First-principles data

Task: estimate the GGA-PBEsol result for WPt3Ni (C2/c).
Answer: lowest ω_opt(Γ) (< 0 if imaginary) 64.66 cm-1

Task: estimate the r2SCAN meta-GGA result for a neutral nickel-on-palladium antisite defect (next to 4 Fe, 6 Ni and 2 Pd) in Fe2Pd3Ni3 (Pmmm) (32-atom cell).
Answer: density of states within about 0.4 eV of the Fermi energy 0.649 states/eV per atom, spin polarization P close to the Fermi level -61.60 %, net spin magnetization integrated over the cell 40.38 μ_B and largest local magnetic moment (spin contribution) 3.432 μ_B

Q: What does MACE-MPA-0 (machine-learned potential) give for neutral interstitial oxygen in TaAu2Cu (P4/mmm) (32-atom cell, from the pure elements)?
A: The E_form is -2.53 eV.

Q: What does r²SCAN+SOC give for Ta4Nb3 (R-3m)?
A: The density of states within about 0.4 eV of the Fermi energy is 1.305 states/eV per atom.

Q: What does PET-MAD-S 1.6 (machine-learned potential) give for gallium substituting for tin (site 6 of 7) in Sn7Ge2Si5 (Imm2) (1 in 14)?
A: The substitutional energy is -0.28 eV.

Q: What does GGA-PBEsol give for V substituting for Mo in Rb2MoOBr5 (I4mm) (1 in 4)?
A: The net spin magnetization integrated over the cell is 3 μ_B and the largest local magnetic moment (spin contribution) is 0.408 μ_B.

Task: estimate the GGA-PBEsol result for Sr3Pt (P6322).
Answer: modulus of rigidity (Hill average) 12.39 GPa, E_VRH 31.29 GPa, elastic stiffness c11 36.11 GPa, elastic stiffness c12 13.63 GPa, elastic stiffness c13 14.31 GPa and elastic stiffness c33 41.42 GPa

Task: estimate the GGA-PBEsol result for fluorine substituting for oxygen (next to 1 Ge and 1 Si) in GeSiN2O (Pc) (1 in 8).
Answer: substitutional energy 1.21 eV

Q: What does HSE06 hybrid DFT give for Ca4Fe4P4C3N (I4mm)?
A: The formation energy from the elements is -0.31 eV/atom.

Q: What does PBEsol+SOC give for Ce2InGe2 (P4/mbm)?
A: The density of states within about 0.4 eV of the Fermi energy is 3.017 states/eV per atom, the largest local magnetic moment (spin contribution) is 0.533 μ_B and the maximum magnitude of the site-projected orbital moment is 0.503 μ_B.

Q: What does r2SCAN meta-GGA give for tantalum substituting for hafnium in HfTi3Si2C6 (P3m1) (1 in 4)?
A: The net spin magnetization integrated over the cell is 1 μ_B and the largest local magnetic moment (spin contribution) is 0.054 μ_B.

Q: What does r2SCAN meta-GGA give for the CsRh2As2(101) surface (I4/mmm) (7.7 Å film)?
A: The density of states within about 0.2 eV of the Fermi energy is 0.700 states/eV per atom.

Q: What does GGA-PBEsol give for a (001) slab of CeSF (cerium fluorosulfide) (P4/nmm) (13.8 Å film)?
A: The mean nearest-neighbor separation is 2.640 Å, the film thickness (nucleus to nucleus) is 11.93 Å and the minimum interatomic distance is 2.523 Å.

Task: estimate the EV93 result for the KNaTeBr6(11-20) surface (P312) (11.0 Å film).
Answer: VBM depth below vacuum 5.83 eV

Task: estimate the WC result for HfTiPt3Ni3 (Fmmm) (remark: doubtful: it includes the strain energy of another functional's geometry).
Answer: excess enthalpy over a mechanical mixture of Pmmm Ti2Pt3Ni3 and Pmmm Hf2Pt3Ni3 7.828 meV atom⁻¹

Task: estimate the r2SCAN meta-GGA result for NbPt6Sn (P4/mmm).
Answer: cell parameter a 3.992 Å and c-axis lattice parameter 8.053 Å